With HSE06 hybrid DFT, we obtain for a Ga monovacancy (V_Ga) in hexagonal GaN (charge 0, spin 3/2, about C3v symmetry, nucleus: Ga with 4 N at 1.94 to 1.95 Å, 4.41 Å from the atom with the most spin, mean of 6 alike) (remark: the isotropic part lacks core polarization) a ⁶⁹Ga principal hyperfine coupling constant (smallest in magnitude) of -2.11 MHz, a middle principal value of A(⁶⁹Ga) by magnitude of -2.66 MHz and a largest-magnitude principal value of the ⁶⁹Ga hyperfine tensor of -2.75 MHz.